First-principles data

We ran PBE on Cu2PbSiSe4 (I-4) and found that its formation energy per atom is -0.26 eV/atom.